Calculated properties

## VGa7Cu8O16 (space group C2/m)
r2SCANh results
cell volume per atom: 11 Å^3/atom

## Zn7Cd8ReSi16P32 (space group C2)
r2SCAN results
total magnetic moment per atom: 0.0 Bohr magnetons per atom

## (10-11) RuMg3O6 surface (space group R-3)
r2SCAN results
remark: on the MgO side of (10−11), nearest to O
dissociation barrier of adsorbed H2 (r2SCAN): 0.17 eV
kinetic barrier to dissociative adsorption of H2 gas with the r2SCAN meta-GGA: 0.05 eV
E_TS(H2 dissociation, r²SCAN): 0.05 eV

## (-221) Pd5B surface (space group P2_1/c)
RPBE results
remark: on (−221), next to Pd
activation barrier E_a for dissociating gaseous O2 on the surface, calculated with the RPBE functional: 0.25 eV
RPBE activation energy for O2* dissociation: 0.58 eV
O2 dissociation TS energy (RPBE): 0.25 eV
DFT-RPBE energy of side-by-side O2 dissociation products: -1.13 eV

## (110) filled β-Mn-type Re2Mo3C surface
r2SCAN results
surface formation energy: 2.9 J/m2

## (112) ZnAu5Pd2 surface (space group P4mm)
r2SCAN results
remark: on the second side of (112), next to Pd
dissociation barrier of adsorbed H2S (r2SCAN): 0.18 eV
E_TS(H2S dissociation, r²SCAN): -0.579 eV
adsorption energy ΔE_ads of H2S dissociated into neighboring fragments, calculated with r2SCAN: -1.31 eV

## ordered Mg0.2Hg0.8Te (space group I-4m2)
HSE06 results
cell volume per atom: 35 Å^3/atom

## (210) CoFeP surface (space group Pnma)
r2SCAN results
r²SCAN ΔE_ads(H): -0.652 eV